Calculated properties

Q: What does HSE06-D3//r2SCAN+rVV10 give for Te(iPr)2 adsorbed on hydroxylated α-Al2O3(0001), with 15.3 bridging OH per nm² (undissociated, 0.73 molecules/nm²) (remark: not checked against measurements)?
A: The energy of adsorption, negative when adsorption is favorable is -0.91 eV.

Q: What does RPBE//rev-vdW-DF2 give for PH3 adsorbed on Ru(0001) (remark: the same calculation in rev-vdW-DF2 missed its lab check; some starts fell apart, so it may be short-lived)?
A: The Ead (negative = bound) is -1.07 eV.

Task: estimate the r2SCAN+rVV10 result for O2 adsorbed on GaN(0001), with OH on three in four of the top Ga atoms and H2O on the rest (coverage 0.95 per nm², intact) (remark: not checked against measurements; the slab has an unscreened polarization field; the surface is metastable, as it has a lower form).
Answer: energy of adsorption, negative when adsorption is favorable -0.13 eV

Q: What does rev-vdW-DF2 give for Si(nPr)Cl3 adsorbed on bare W(110) (undissociated, 0.88 molecules/nm²) (remark: the same calculation in r2SCAN+rVV10 missed its lab check; at best metastable, as a reacted form is lower in r2SCAN+rVV10)?
A: The energy of adsorption, negative when adsorption is favorable is -0.84 eV.

Q: What does rev-vdW-DF2 give for Si(nPr)Cl3 adsorbed on Mo(110), with half a layer of O in threefold hollows (2×1) (coverage 0.89 per nm², intact) (remark: not checked against measurements; at best metastable, as a reacted form is lower in r2SCAN+rVV10)?
A: The energy of adsorption, negative when adsorption is favorable is -0.70 eV.

Task: estimate the r2SCAN+rVV10//rev-vdW-DF2 result for NH₃ on Ni-terminated δ-Ni₂Si(100), axes b < a < c (remark: the same calculation in rev-vdW-DF2 missed its lab check).
Answer: Ead (negative = bound) -1.37 eV

Q: What does RPBE-D3//r2SCAN+rVV10 give for O₂ adsorbate on a bare β-Si₃N₄(0001) slab (undissociated, 0.67 molecules/nm²) (remark: not checked against measurements; the surface is metastable, as it has a lower form; at best metastable, as a reacted form is lower in r2SCAN+rVV10)?
A: The energy of adsorption, negative when adsorption is favorable is -0.96 eV.

Task: estimate the rev-vdW-DF2 result for the Si-terminated MoSi₂(10-11) slab (hexagonal bulk structure) with Si₂Cl₆ adsorbed (remark: this method missed its lab check).
Answer: Ead (negative = bound) -0.55 eV and E_form (ref. HCl(g), SiH₄(g), H₂(g)) -5.30 eV

Task: estimate the vdW-DF2 result for AlCl3 adsorbed on bare Cu(111) (coverage 1.14 per nm², intact) (remark: the same calculation in r2SCAN+rVV10 missed its lab check; counts from the monomer, though the vapour can be largely dimers).
Answer: energy of adsorption, negative when adsorption is favorable -0.71 eV

Task: estimate the r2SCAN+rVV10 result for ZrCl₄ on an unpassivated Si(100) wafer surface, p(2×2) with buckled dimers (undissociated, 0.85 molecules/nm²) (remark: this method missed its lab check; partly dissociated, with a bond stretched by over 18%; at best metastable, as a reacted form is lower in r2SCAN+rVV10).
Answer: energy of adsorption, negative when adsorption is favorable -1.82 eV

Task: estimate the RPBE//rev-vdW-DF2 result for TiCl₃ on the Si-terminated C49-TiSi₂(021) surface (a < c < b) (remark: the same calculation in rev-vdW-DF2 missed its lab check; the surface itself rearranges).
Answer: Ead (negative = bound) -0.90 eV and E_form (ref. Ti(s), HCl(g), H₂(g)) -3.73 eV

Task: estimate the RPBE//rev-vdW-DF2 result for RhCp(CO)2 adsorbed on Rh(211) (remark: the same calculation in rev-vdW-DF2 missed its lab check; a bond is so stretched that an adsorbate may be little more than its pieces).
Answer: Ead (negative = bound) -2.58 eV and energy of formation from Rh(s), CH₄(g), H₂O(g) and H₂(g) 8.01 eV